DFT results

Compound  Symmetry  Functional  Lowest zone-center optical phonon frequency (negative if imaginary) [cm^-1]
LaPdNiZn  R3m  vdW-DF  82.47